| Crystal | Space group | Theory | Result |
|---|---|---|---|
| Al2 In1 Lu1 O6 | P4/mmm, No. 123 | HSE06 hybrid DFT | calculated band gap 1.0 eV |
| MgSO | Imm2 | MS1 | volume 15 Å³ per atom |
| Co1 Mn1 Rh1 Si1 | F-43m, No. 216 | MACE-MPA-0 (machine-learned potential) | formation energy -0.5 eV per atom |
| Li1 Mg1 Pb1 Pd1 | F-43m, No. 216 | vdW-DF3-opt1 | volume 18 Å³ per atom |